DFT-PBE predicts that the (111) surface of Al2Ru in Fm-3m (13.3 Å film) (remark: doubtful: it includes the strain energy of another functional's geometry) has a surface energy of 1.33 J/m².
DFT-PBEsol predicts that the (001) facet of rocksalt lanthanum monoantimonide (12.9 Å film) has a surface energy of 0.58 J/m².
DFT (LDA) predicts that the (010) facet of AlGa2As3 in Cmc2_1, orthorhombic (10.4 Å film) (remark: doubtful: it includes the strain energy of another functional's geometry) has a surface energy of 0.72 J/m².
SevenNet-0 (machine-learned potential) predicts that the (110) facet of Sc4AlN5 in C2/m, monoclinic (8.8 Å film) has a surface energy of 2.28 J/m².
AM05 gives the (010) facet of HfTiSi4 in Amm2, orthorhombic (5.4 Å film) (remark: doubtful: it includes the strain energy of another functional's geometry) a surface energy of 2.34 J/m².
DFT (LDA) predicts that the (110) facet of Fe3MnPtNi in P4mm, tetragonal (7.2 Å film) (remark: doubtful: it includes the strain energy of another functional's geometry) has a surface energy of 3.37 J/m².
WC predicts that the (001) facet of Ba2SnO4 (dibarium stannate) in I4/mmm, tetragonal (20.2 Å film) has a surface energy of 0.63 J/m².
SevenNet-0 (machine-learned potential) gives the (11-20) facet of WC-type molybdenum monophosphide (6.5 Å film) a surface energy of 1.52 J/m².
DFT-PBEsol gives the (100) facet of SrAgSeF in P4/nmm, tetragonal (4.2 Å film) (remark: doubtful: it includes the strain energy of another functional's geometry) a surface energy of 0.55 J/m².
RPBE gives the (001) facet of ReSTe in F-43m, cubic (5.1 Å film) (remark: doubtful: it includes the strain energy of another functional's geometry) a surface energy of 0.41 J/m².
DFT-PBE gives the (100) facet of NbTi in Cmmm, orthorhombic (4.8 Å film) (remark: doubtful: it includes the strain energy of another functional's geometry) a surface energy of 1.88 J/m².
DFT-PBEsol gives the (010) facet of TaVO5 in P2_1/m, monoclinic (7.4 Å film) a surface energy of 0.57 J/m².
MEAM (force field) gives the (111) facet of Cu3Au-type TiPt3 (9.0 Å film) a surface energy of 2.22 J/m².
DFT-PBE predicts that the (110) facet of TiPdZn2 in P4/mmm, tetragonal (4.2 Å film) (remark: doubtful: it includes the strain energy of another functional's geometry) has a surface energy of 1.24 J/m².
optB88-vdW predicts that the (11-20) facet of ZnSiN2 (zinc silicon nitride) in R3m, rhombohedral (6.1 Å film) (remark: doubtful: it includes the strain energy of another functional's geometry) has a surface energy of 1.51 J/m².
RPBE gives the (110) facet of c-boron nitride (7.6 Å film) (remark: doubtful: it includes the strain energy of another functional's geometry) a surface energy of 2.51 J/m².